| Formula | Symmetry | Theory | Computed Eg [eV] | measured |
|---|---|---|---|---|
| thallium gallium selenide TlGaSe2 | I4/mcm | r2SCAN+rVV10 | 0.74 | TlGaSe2 (C2/c): band gap = 1.93 eV |
| copper tantalum niobium sulfide Cu6TaNbS8 | P-4m2 | r2SCAN | 1.87 | - |
| Y3GeO7 | C2221 | r2SCAN | 0.41 | - |
| CuS2F | C2221 | r2SCAN+rVV10 | 0.00 | - |